Computed values

| formula | system | functional | mean Si–O distance (defect Si to 4 O neighbours) [Å] |
|---|---|---|---|
| hexagonal La2O3 | Si(La)-Sr(La) associate, net charge 0, C1 with pseudo-Cs symmetry | PBEsol at r2SCAN's lattice | 1.667 |